Calculated properties

At the r2SCAN+rVV10 level, triclinic C4 N4 O4 Sr2 (P1) shows a ρ of 3.37 g/cm³, an energy relative to competing phases of 67 meV atom⁻¹ and a crystal binding energy relative to isolated atoms of 6.01 eV atom⁻¹.
At the an optimally tuned hybrid (PBE-based, with a spin-orbit correction) level, Cs2HfF6 (Fm-3m) shows a calculated Eg^dir − Eg (optimally tuned hybrid) of 0.05 eV.
At the r2SCAN+U level, Li2VIO7 (P-1) shows an average volume per atom of 10.8 Å³ per atom.
At the r²SCAN level, cubic intermetallic MnCoRhGa (F-43m) shows a ρ of 9.25 g/cm³, a crystal binding energy relative to isolated atoms of 4.50 eV atom⁻¹ and a density of states at the Fermi energy of 0.26 per eV per atom.
According to r²SCAN, Gd3CON (P3m1) (remark: the magnetic order is undecided) has a net spin moment of 3.50 μB per atom.
According to r2SCAN+rVV10, the (100) surface of Bi2OCl2F2 (C2/m) has an E_surf of 0.19 J m⁻².
According to r2SCAN+U, monoclinic Br5 Cr1 F1 K3 (Pm) has a maximum local magnetic moment of 2.54 μ_B, a μ_0M_s of 0.00 T and a ferromagnetic stabilization energy relative to the lowest competing magnetic order of -11 meV per magnetic atom.
According to HSEsol, orthorhombic CsAuTe (cesium gold telluride) (Cmcm) has a calculated band gap of 2.39 eV.